| formula | system | method | remark | C_Q(¹¹⁵In) [MHz] |
|---|---|---|---|---|
| amorphous InGaZnO$_{4}$ generated with a cooling rate of 270 K/ps | In atom (bonded to 6 O at 2.09 to 2.35 Å), melt-quench model no. 1, without defects | LAK on r2SCAN geometries | such values missed their lab check, which had only other elements; a learned potential made the glass | 124 |